HSE06 ΔSCF on r2SCAN geometries predicts that a vacant Si site (VSi) in zircon-type hafnium(IV) silicate (charge -4, atom: Hf with 8 O at 2.05 to 2.32 Å, 2.8 Å from the defect) (remark: such values missed their lab check, which had only other elements; the frozen core may make Hf's shifts 10 to 20% too large) has a ΔE_B(Hf 4f) relative to the perfect crystal of -1.75 eV.
HSE06 ΔSCF on r2SCAN geometries gives S replacing O (SO) in ordered Hf0.5Zr0.5O2 in Pc, No. 7 (polar orthorhombic phase, Hf and Zr in alternate (001) planes, charge 0, on the O site with 2 Hf at 2.04 to 2.14 Å and 1 Zr at 2.17 Å, atom: Hf with 6 O at 2.06 to 2.24 Å and 1 S at 2.35 Å, 2.4 Å from the defect) (remark: such values missed their lab check, which had only other elements; the frozen core may make Hf's shifts 10 to 20% too large) a ΔE_B(Hf 4f) relative to the perfect crystal of -0.41 eV.
PBEsol ΔSCF on HSE06 geometries gives a Hf atom (bonded to 6 O at 2.11 to 2.34 Å; 2.0 Å from the defect's centre; 4.0 Å into the orthorhombic Hf0.5Zr0.5O2 from the interface) at an O vacancy (charge 0; 3.0 Å into the orthorhombic Hf0.5Zr0.5O2 from the interface) in a stack of o-phase Hf0.5Zr0.5O2(100) on an amorphous SiO2 layer (remark: atoms' shifts narrowly missed their lab check; one small model of the interface; the alloy is an ordered stand-in; the frozen core made Hf's shifts 21% too large in test molecules) a core-level Hf 4f binding-energy shift (relative to the mean line inside the orthorhombic Hf0.5Zr0.5O2 without the defect) of -0.53 eV, an initial-state part of the Hf 4f shift (relative to the mean line inside the orthorhombic Hf0.5Zr0.5O2 without the defect) of -0.09 eV and a core-hole screening contribution to the Hf 4f BE shift, referenced to the average over interior sites of defect-free o-Hf0.5Zr0.5O2 of -0.44 eV.
HSE06 ΔSCF gives a Hf atom (bonded to 6 O at 2.01 to 2.50 Å; 5.6 Å into the amorphous HfO2 from the interface) in a stack of a-HfO2/a-InGa3Zn2O8 stack (remark: atoms' shifts narrowly missed their lab check; one small model of the interface; the frozen core made Hf's shifts 21% too large in test molecules) a hafnium 4f binding energy minus its average over the interior of the amorphous HfO2 layer of -0.07 eV.